First-principles data

Calculations on TiCuLa$_{2}$O$_{6}$ in C2/c with HSE06 yield a computed minimum direct band gap of 3.24 eV, a crystallographic density D$_{x}$ of 6.31 g cm⁻³ and a ΔE vs. competing phases of 75 meV per atom.
With r²SCAN, we obtain for RaSnWO6 in P41 a computed minimum direct band gap of 3.29 eV.
With r²SCANh, we obtain for AgInS2 in R-3m a computed minimum direct band gap of 1.01 eV and a crystallographic density D$_{x}$ of 5.98 g cm⁻³. Experiment gives AgInS2 (chalcopyrite, I-42d) a band gap of 1.87 eV (300 K) and a density of 5 g/cm³ (low-temperature form).
Calculations on K4CuSb3 in I212121 with HSE06 yield a computed minimum direct band gap of 0.78 eV and a computed E$_{g}$ (with SOC) of 0.72 eV.